Computed values

Crystal	Space group	System	Theory	E_vac − E_F [eV]
SnBe2SiP4	I-4, no. 82	(100) slab, 7.8 Å thick film	HSE06	5.03
MoSi2-type Au2Al	I4/mmm	(100) surface, 10.0 Å film	vdW-DF-cx	4.48